## gaseous SiH2(NEt2)⁻, singlet, anion of: (diethylamido)dihydridosilicon
ωB97X-D3(BJ) results
minimum Si–H distance between central atom and ligand: 1.539 angstrom
longest Si(center)–H(ligand) distance: 1.560 angstrom
Si–N distance: 1.831 angstrom
bond angle ∠(H–Si–H): 93 °
smallest hydrogen–silicon–nitrogen angle: 99 °
largest ∠H–Si–N: 100 °

## bare Si(001)-2×1 surface, reaction SiH3CH3(g) → SiH3* + CH3* (dissociative adsorption; the two halves go to the two atoms of one dimer) at whichever two nearby dimer atoms give the lowest path (bare Si and bare Si), 2.36 nm² cell
r2SCAN+rVV10 results
transition-state interatomic distance of the Si–Si bond made in the reaction: 2.79 angstrom
d(C–Si) at the TS (bond formed): 2.11 angstrom
d(Si–C) at the TS (bond cleaved): 2.12 angstrom
lower bound on the imaginary frequency of the transition state: 306 cm⁻¹

## wolfram (Im-3m), [1-11]-oriented step edge on the (110) face, unreconstructed, one layer high, from the vicinal (4 3 -1) surface with terraces 9.0 Å wide
DFT-PBEsol results
remark: such dipoles came out smaller than the few measured ones
electric dipole moment of one repeat length of step (positive for work function change ΔΦ < 0): 0.176 D

## amorphous multicomponent oxide with In, Ga and Zn cations in a mole ratio of 1:3:6, In atom (neighbours O at 2.12, 2.13, 2.18, 2.24, 2.25 and 2.33 Å; nearest metal Zn at 2.94 Å; 4.27 Å from the defect) at an O vacancy (charge +1; the missing O was bonded to 1 Ga and 3 Zn; nearest metals Ga at 1.7 Å, Zn at 2.1 Å, Zn at 2.4 Å, Zn at 2.7 Å and Zn at 3.3 Å)
DFT-r2SCAN results
remark: a learned potential made the glass; this form is never the stable one in HSE06
atomic s spin population ρ_s in the PAW sphere: 0.004 electrons
spin-up minus spin-down p occupancy of the atom's PAW sphere: 0.002 electrons
d-orbital spin population in the atom's PAW sphere: 0.001 electrons